compound	space group	case	method	remark	result
LaY₅N₆ (lanthanum yttrium nitride)	C2/m	-	HSE06	-	theoretical energy band gap 1.10 eV
SrHOBr	C2/m	(010) surface, 8.5 Å film	r2SCAN+D3(BJ)	-	γ_surf 0.53 J m-2
Hf₂S (hafnium sulfide)	P3̄m1	(112̄0) slab, 8.5 Å film	r2SCAN+SOC	doubtful: it includes the strain energy of another functional's geometry	γ_surf 1.89 J m-2
intermetallic Ag₈Sn	I4/mmm	Cu incorporated on the Ag sublattice (next to 10 Ag and 2 Sn), 1 in 24	r2SCAN	-	unit-cell parameter a 8.755 Å; lattice parameter c 4.162 Å; average distance from the impurity site to the 12 nearest atoms 2.896 Å; relative variation of the volume per atom -1.162 %
intermetallic RuAl₆	Cmcm	Co incorporated on the Ru sublattice, 1 in 4	HSE06	-	substitutional energy 1.99 eV
WMoS3Se	P2/m	-	r2SCAN+D3(BJ)	-	V/N 18.6 A^3/atom
intermetallic TaTi₆Nb₅Al₁₂	I4mm	-	HSE06	doubtful: it includes the strain energy of another functional's geometry	formation energy referenced to the P4/mmm phases of TiNbAl₂ and TaTiAl₂ 0.315 meV/atom
BaAu₃Ge (barium gold germanide)	I4mm	(100) slab, 11.9 Å film	r2SCAN+SOC	-	vacuum work function 3.79 eV
ZrNi₅Si (zirconium nickel silicide)	P4/mmm	neutral Si interstitial, 28-atom cell, from the pure elements	LDA	doubtful: it includes the strain energy of another functional's geometry	formation enthalpy -1.04 eV
intermetallic RuFe₂Al₃	P4/mmm	(110) slab, 4.1 Å film	HSE06	-	density of states N(E) averaged over approximately EF ± 0.2 eV 0.350 states/eV per atom; electron spin polarization in an energy window around EF -25.40 %; largest single-site spin moment (m_max) 2.970 Bohr magnetons
NbW₄CN₄	P3m1	-	optPBE-vdW	-	density of states N(E) averaged over approximately EF ± 0.4 eV 0.392 states/eV per atom
Sr6Cd4GeP7	C2/m	close pair	HSE06	doubtful: it includes the strain energy of another functional's geometry	E_int of the pair (< 0 for attraction) -0.162 eV
intermetallic Sc₃Ir₂Sn	P4/mmm	(110) slab, 8.8 Å film	PBEsol	-	density of states N(E) averaged over approximately EF ± 0.2 eV 0.630 states/eV per atom
chalcopyrite CuBS₂	-	Se incorporated on the B sublattice, 1 in 10	PBEsol	-	total magnetic moment per cell 0.999 Bohr magnetons; largest single-site spin moment (m_max) 0.185 Bohr magnetons
Mn₁₀B₄GaGe	I422	-	r2SCAN	-	heat of formation -0.25 eV atom⁻¹
HfTiSe₃Te	Pm	2D slab, 1 layer	r2SCAN+D3(BJ)	-	cleavage energy Ecl 0.36 J m-2
Ag₂SiSeTe₂	Cmc2₁	(010) slab, 3.7 Å film	HSE06	-	ionization potential (IP) 5.77 eV
L12 Fe₃Ga	Pm3̄m	Be incorporated on the Fe sublattice, 16.7% Be	LDA	-	density of states N(E) averaged over approximately EF ± 0.4 eV 0.807 states/eV per atom; electron spin polarization in an energy window around EF -45.61 %; total magnetic moment per cell 9.771 Bohr magnetons; largest single-site spin moment (m_max) 1.984 Bohr magnetons
intermetallic Ta₄Mo₅	I4/mmm	(110) slab, 6.8 Å film	MS0	-	density of states N(E) averaged over approximately EF ± 0.2 eV 1.041 states/eV per atom
K4H3F	I4/mmm	-	PBEsol	-	low-frequency dielectric constant 7.6
intermetallic Nb₅Ir₇	Pmm2	neutral Nb vacancy (site 1 of 3), 24-atom cell	r2SCAN	-	density of states N(E) averaged over approximately EF ± 0.4 eV 0.733 states/eV per atom
galena (PbS)	Fm-3m	W substituting for Pb, 1 in 16	vdW-DF2	doubtful: the moment doesn't fit the electron count, so bands are partly filled on this k-mesh	total magnetic moment per cell 3.211 Bohr magnetons; largest single-site spin moment (m_max) 2.068 Bohr magnetons
K2MgSnTe4	I-42m	(100) surface, 12.8 Å film	HSE06	-	theoretical lowest direct bandgap 2.078 eV
SiGe	Cm	(010) slab, 3.9 Å film, hydrogen-capped	r2SCAN	-	ionization potential (IP) 5.14 eV
intermetallic BaAgBi	P6̄m2	neutral Bi vacancy, 24-atom cell, from the pure elements	rev-vdW-DF2	doubtful: it includes the strain energy of another functional's geometry	formation enthalpy 2.34 eV
VTaC2	P3	neutral Ta vacancy (site 1 of 3), 36-atom cell	r2SCAN+SOC	-	density of states N(E) averaged over approximately EF ± 0.4 eV 0.451 states/eV per atom
BeHgS₂ (beryllium mercury sulfide)	Pmn2₁	(100) slab, 7.4 Å film	HSE06	-	E_vac − E_CBM 3.75 eV
Zn2Ge2TeSe	Pm	-	MACE-MPA-0 (machine-learned potential)	doubtful: it relaxed to a cell whose proportions differ from the given one's by over 8%	V/N 23.5 A^3/atom
intermetallic Mo₆PtAl	P4̄m2	-	optB88-vdW	-	density of states N(E) averaged over approximately EF ± 0.4 eV 0.767 states/eV per atom
Lu3ScNb4Si4	I4mm	-	PBEsol	-	heat of formation -0.67 eV atom⁻¹
intermetallic Pd₁₃Sn₂	P1̄	-	mBEEF	doubtful: it includes the strain energy of another functional's geometry	heat of formation -0.32 eV atom⁻¹
α-Ti₃AlC₂	-	Ge incorporated on the C sublattice, 1 in 16	PET-MAD-S 1.6 (machine-learned potential)	-	substitutional energy 3.82 eV